First-principles data

compound & system & functional & remark & E_seg relative to a substitutional site in bulk Au (negative if bound) [eV] \\
\hline
Bi segregated at the Σ7 (321)[-111] symmetric tilt grain boundary in fcc Au & X_Au substitutional at the GB, distance to GB plane 0.6 Å, one X atom per 0.95 nm² & r2SCAN meta-GGA & this method missed its lab check & -0.40 \\